Calculated properties

Cu4Zn3 [#71]
functional: r²SCAN
Cu–Zn nearest-neighbor distance: 2.54 Å

Sc6Co5Cu [#71]
functional: r²SCAN
Sc–Co nearest-neighbor distance: 2.70 Å
Sc–Cu nearest-neighbor distance: 2.78 Å

Hf2CuGe [#11]
functional: r²SCAN
Cu–Ge nearest-neighbor distance: 2.42 Å
Hf–Cu nearest-neighbor distance: 2.72 Å

Y6Ni20P13 [P-6]
functional: r²SCAN
Ni–P nearest-neighbor distance: 2.13 Å
Y–P nearest-neighbor distance: 2.83 Å

Na6MnO4 [#186]
functional: r2SCAN+U
Mn–O nearest-neighbor distance: 2.02 Å
Na–O nearest-neighbor distance: 2.29 Å

Sr2PdCuAs2 [P-6m2]
functional: r²SCAN
Cu–As nearest-neighbor distance: 2.46 Å
Pd–As nearest-neighbor distance: 2.46 Å
Sr–Pd nearest-neighbor distance: 3.29 Å

ZrNbB3 [Cmcm]
functional: r²SCAN
first-neighbor distance r(B–B): 1.84 Å
Nb–B nearest-neighbor distance: 2.43 Å
Zr–B nearest-neighbor distance: 2.51 Å

ReCoB [#62]
functional: r²SCAN
Co–B nearest-neighbor distance: 2.05 Å
Re–B nearest-neighbor distance: 2.34 Å

La2Y2Au3 [I213]
functional: r²SCAN
La–Au nearest-neighbor distance: 3.02 Å
Y–Au nearest-neighbor distance: 3.04 Å

Ca3Au2Al4 [C2/m]
functional: r²SCAN
Au–Al nearest-neighbor distance: 2.53 Å
Ca–Au nearest-neighbor distance: 3.11 Å
Ca–Al nearest-neighbor distance: 3.19 Å

Y2Ru2Ge [C2/c]
functional: r²SCAN
first-neighbor distance r(Ru–Ru): 2.48 Å
Ru–Ge nearest-neighbor distance: 2.55 Å
Y–Ru nearest-neighbor distance: 2.91 Å

TiZnInGa [#47]
functional: r²SCAN
Ti–Ga nearest-neighbor distance: 2.84 Å
Zn–In nearest-neighbor distance: 2.84 Å

BaCu4Ga4 [#87]
functional: r²SCAN
Cu–Ga nearest-neighbor distance: 2.41 Å
Ba–Cu nearest-neighbor distance: 3.26 Å

K2Na3LiI6 [#12]
functional: r2SCAN+rVV10
Na–I nearest-neighbor distance: 3.15 Å
Li–I nearest-neighbor distance: 3.18 Å
K–I nearest-neighbor distance: 3.37 Å

V2MoCo [#123]
functional: r²SCAN
V–Co nearest-neighbor distance: 2.58 Å
V–Mo nearest-neighbor distance: 2.58 Å

Na2CeTiS4 [#10]
functional: r²SCAN
Ti–S nearest-neighbor distance: 2.57 Å
Ce–S nearest-neighbor distance: 2.80 Å
Na–S nearest-neighbor distance: 2.81 Å

Rb3Np2S7 [#65]
functional: r2SCAN+rVV10
Np–S nearest-neighbor distance: 2.44 Å
Rb–S nearest-neighbor distance: 3.45 Å

BiTeO4 [C2/c]
functional: r²SCAN
Te–O nearest-neighbor distance: 2.03 Å
Bi–O nearest-neighbor distance: 2.15 Å

C14H10O5 [#2]
functional: r2SCAN+rVV10
H–O nearest-neighbor distance: 0.98 Å
C–H nearest-neighbor distance: 1.08 Å
C–O nearest-neighbor distance: 1.26 Å
first-neighbor distance r(C–C): 1.38 Å

Ba2B10O17 [#2]
functional: r²SCAN
B–O nearest-neighbor distance: 1.35 Å
Ba–O nearest-neighbor distance: 2.70 Å

LaPd6Te2 [I4mm]
functional: r²SCAN
Pd–Te nearest-neighbor distance: 2.59 Å
La–Pd nearest-neighbor distance: 2.95 Å

Ba2YSn2F11 [P32]
functional: r²SCAN
Sn–F nearest-neighbor distance: 2.07 Å
Y–F nearest-neighbor distance: 2.16 Å
Ba–F nearest-neighbor distance: 2.58 Å

Rb3CeSc2Se6 [#12]
functional: r2SCAN+rVV10
Sc–Se nearest-neighbor distance: 2.76 Å
Ce–Se nearest-neighbor distance: 2.95 Å
Rb–Se nearest-neighbor distance: 3.30 Å

Sr6AuN [C2/m]
functional: r2SCAN+rVV10
Sr–N nearest-neighbor distance: 2.63 Å
Sr–Au nearest-neighbor distance: 3.07 Å

Pb3Y2Sn3S12 [#26]
functional: r²SCAN
Sn–S nearest-neighbor distance: 2.44 Å
Y–S nearest-neighbor distance: 2.78 Å
Pb–S nearest-neighbor distance: 2.89 Å

VMnRhIr [Pmmm]
functional: r²SCAN
Mn–Rh nearest-neighbor distance: 2.64 Å
V–Ir nearest-neighbor distance: 2.64 Å

C2H7O8PSr [#14]
functional: r2SCAN+rVV10
H–O nearest-neighbor distance: 0.98 Å
H–C nearest-neighbor distance: 1.10 Å
C–O nearest-neighbor distance: 1.25 Å
P–O nearest-neighbor distance: 1.50 Å
Sr–O nearest-neighbor distance: 2.55 Å

NaBi2US6 [#146]
functional: r2SCAN+rVV10
U–S nearest-neighbor distance: 2.62 Å
Na–S nearest-neighbor distance: 2.76 Å
Bi–S nearest-neighbor distance: 2.79 Å

Pm2(CN2)S2 [#12]
functional: r²SCAN
C–N nearest-neighbor distance: 1.23 Å
Pm–N nearest-neighbor distance: 2.59 Å
Pm–S nearest-neighbor distance: 2.81 Å

RbNaOs2O8 [C2/m]
functional: r²SCAN
Os–O nearest-neighbor distance: 1.74 Å
Na–O nearest-neighbor distance: 2.34 Å
Rb–O nearest-neighbor distance: 2.94 Å

LiGdCu2F8 [#23]
functional: r²SCAN
Cu–F nearest-neighbor distance: 1.90 Å
Li–F nearest-neighbor distance: 1.95 Å
Gd–F nearest-neighbor distance: 2.29 Å

NaLi5At6 [#12]
functional: r2SCAN+rVV10
Li–At nearest-neighbor distance: 3.02 Å
Na–At nearest-neighbor distance: 3.20 Å